Simulation summary

Sr2CaYTe4 [P2/m] by r2SCAN+rVV10 => elastic constant C46 15.1 GPa
GeSbTe3 [P21/m] by r2SCAN+rVV10 => elastic constant C44 7.7 GPa, elastic constant C55 8.8 GPa, elastic constant C66 13.4 GPa, elastic constant C15 -1.6 GPa, elastic constant C25 1.1 GPa, elastic constant C35 0.1 GPa
Tl2MnBr3Cl [Immm] by r2SCAN+U+rVV10 => electric field gradient (EFG) Vzz at thallium nuclei -5.09 ×10²¹ V/m², Tl quadrupolar asymmetry parameter ηQ 0.53, electric field gradient (EFG) Vzz at manganese nuclei -1.19 ×10²¹ V/m², Mn quadrupolar asymmetry parameter ηQ 0.53, absolute value of the nuclear quadrupole coupling constant of manganese 9.52 MHz, highest pure quadrupole resonance frequency of manganese 2.72 MHz
cubic strontium nickel tungstate [Fm-3m] by r2SCAN+U => closest W–O contact distance 1.91 Å, closest Ni–O contact distance 2.04 Å, closest Sr–O contact distance 2.79 Å
Zn5Ga12Al2 [C2/m] by r²SCAN => plasma frequency ωp 4.59 eV, rms band velocity at the Fermi level 7.14 ×10⁵ m/s, product of resistivity and mean free path 17.9 ×10⁻¹⁶ Ω m², lowest plasma frequency ωp 4.48 eV, maximum Drude plasma frequency 4.67 eV, resistivity–mean free path product along the best axis 17.4 ×10⁻¹⁶ Ω m²
Am6VO12 [R-3] by r²SCAN => ΔHf -3.1 eV atom⁻¹
TiSn2V2S6 [C2/m] by r²SCAN => average Bader charge of Ti 1.84 e, average Bader charge of Sn 0.80 e, average Bader charge of V 1.48 e, average Bader charge of S -1.07 e
Ta2W5Mo5 [C2/m] by r²SCAN => mean atoms-in-molecules (AIM) basin volume for Ta 14.4 Å³, mean atoms-in-molecules (AIM) basin volume for W 17.3 Å³, mean atoms-in-molecules (AIM) basin volume for Mo 15.6 Å³
ScZrFeNi [P4mm] by r²SCAN => m(Sc) -0.22 μB, m(Zr) -0.25 μB, m(Fe) 1.53 μB, m(Ni) 0.14 μB
BaAg2S2 [I4_1/amd] by r2SCAN+rVV10 => electric field gradient (EFG) Vzz at silver nuclei -21.2 ×10²¹ V/m², Ag quadrupolar asymmetry parameter ηQ 0.18, electric field gradient (EFG) Vzz at barium nuclei 1.72 ×10²¹ V/m², Ba quadrupolar asymmetry parameter ηQ 0.00, absolute value of the nuclear quadrupole coupling constant of barium 9.83 MHz, highest pure quadrupole resonance frequency of barium 4.91 MHz
Mg3Ru2PtSn3 [P-62m] by r²SCAN => occupation n_4d per Ru atom 7.8, centre of gravity of the occupied Ru 4d states with respect to the Fermi energy -1.88 eV, occupation n_5d per Pt atom 9.4, centre of gravity of the occupied Pt 5d states with respect to the Fermi energy -3.61 eV, occupation n_5s per Sn atom 1.5, centre of gravity of the occupied Sn 5s states with respect to the Fermi energy -7.92 eV
SrFe2(P2O7)2 [P-1] by r2SCAN+U shifted to the HSE06 gap => energy at which direct absorption first reaches 1 per micrometre 4.09 eV, calculated blueshift of the absorption onset from the bandgap 0.16 eV, energy at which direct absorption first reaches 10 per micrometre 4.17 eV, direct absorption coefficient at 589 nm 0.00 per μm, ideal solar cell efficiency η (thickness L = 0.5 μm, direct absorption) 0.0 %